| Crystal | Case | Method | Remark | Result |
|---|---|---|---|---|
| otherwise H-terminated Si(001)-2×1 | band of the antisymmetric deformation of GeH3 bonded to Si (4 modes per cell) at the reacting site after the step Ge2H6(g) → GeH3* + GeH3* (at the two atoms of one dimer (bare Si and bare Si)), 2.4 nm² surface cell | PBEsol | not checked against measurements; the product may have lower forms; rough, from few k-points | sum of the two in-plane components of the infrared intensity per cell 220 km/mol |
| hydroxylated m-HfO2(-111) with 2.3 terminal and 2.3 bridging OH groups per nm² | band of the O-C stretch of C bonded to Mo and O (the higher in wavenumber of 2 such; one mode per cell) at the reacting site after the step Mo(CO)6 → Mo(CO)5* + CO, 1.3 nm² surface cell | rev-vdW-DF2 | not checked against measurements; the product may have lower forms | IR band intensity per simulation cell (electric field along the surface normal) 480 km/mol |